1. Mg2ZnO3 (space group Immm): r²SCAN smallest cell that fits 4H-SiC(0001) within 2% 164 Å², strain at the best simple match to 4H-SiC(0001) 3.0 %
2. MgBe$_2$Te$_3$ (space group Cc): r²SCAN smallest cell that fits 4H-SiC(0001) within 2% 172 Å², strain at the best simple match to 4H-SiC(0001) 15.8 %
3. Hf$_3$Rh$_2$C$_2$ (space group I4/mmm): r²SCAN smallest cell that fits 4H-SiC(0001) within 2% 172 Å², strain at the best simple match to 4H-SiC(0001) 9.9 %
4. BeSnAsP (space group Cc): r²SCAN smallest cell that fits 4H-SiC(0001) within 2% 205 Å², strain at the best simple match to 4H-SiC(0001) 11.6 %